| Formula | System | Theory | Remark | Core-level Ge 3d5/2 binding energy (from the vacuum level of the adsorbate-free surface, calibrated to one measured line) [eV] | Core-level Ge 3d5/2 binding-energy shift (relative to the substrate's own line) [eV] |
|---|---|---|---|---|---|
| Ge(100)-(2×1), with one Cl on each dimer atom | surface Ge atom (bonded to 3 Ge, and to N of the adsorbate; 1.8 Å below the adsorbate-free surface's top heavy atom) beside reacted Hf(NMe2)4 (turned into C8H24ClHfN4 (with Cl from the slab, on Ge)), coverage 0.78 per nm² | HSE06 ΔSCF on r2SCAN+rVV10 geometries | its lab check passed, but had no case like this; a 3p hole stands in for the 3d one; other products may be lower; less sure, as electrons probably drifted into a level that the hole pulls down | 35.92 | 0.55 |
| bare Si0.5Ge0.5(100) in the p(2×2) buckled-dimer reconstruction | surface Ge atom (bonded to 3 Si, and to Al of the adsorbate; 0.4 Å below the adsorbate-free surface's top heavy atom) beside intact adsorbed AlCl3, surface concentration Γ = 0.82 nm⁻² | HSE06 ΔSCF on r2SCAN+rVV10 geometries | its lab check passed, but had no case like this; one random arrangement of the alloy; a 3p hole stands in for the 3d one | 33.89 | -0.04 |